## trigonal HfPdPt (space group P-3m1)
r2SCAN meta-GGA results
interband ε<sub>2</sub> at 3 eV: 12
interband ε<sub>2</sub> at 5 eV: 12